rev-vdW-DF2//r²SCAN+rVV10 run on Al(CH3)3 on Si(110) with every top-layer Si atom capped by one H, intact molecule, surface coverage 0.80 nm^-2 (remark: not checked against measurements; counts from the monomer, though the vapour can be largely dimers) finished: E_ad (negative values indicate attraction to the surface) = -0.44 eV
HSE06-D3//r²SCAN+rVV10 run on NiCp2 adsorbed on bare α-Al2O3(0001), coverage 0.73 per nm², intact (remark: not checked against measurements; partly dissociated, with a bond stretched by over 18%) finished: E_ad (negative values indicate attraction to the surface) = -2.56 eV
r²SCAN+rVV10 run on NH2 on an a-HfO2 surface with an OH density of 6.7 nm⁻², intact molecule, surface coverage 0.84 nm^-2 (remark: not checked against measurements; one small patch, and a learned potential made the glass; at best metastable, as a reacted form is lower in r2SCAN+rVV10) finished: E_ad (negative values indicate attraction to the surface) = -0.99 eV
ωB97M-V//r²SCAN+rVV10 run on bis(N,N'-diisopropylacetamidinato)cobalt adsorbed on α-cristobalite SiO2(101) with 4.9 single silanols per nm², intact molecule, surface coverage 0.61 nm^-2 (remark: the same calculation in r2SCAN+rVV10 missed its lab check) finished: E_ad (negative values indicate attraction to the surface) = -1.25 eV
rev-vdW-DF2 run on CO on the (111) surface of molybdenum (remark: this method missed its lab check) finished: adsorption energy, with more negative values meaning stronger binding = -2.03 eV, E_form (ref. CH4(g), H2O(g), H2(g)) = 0.72 eV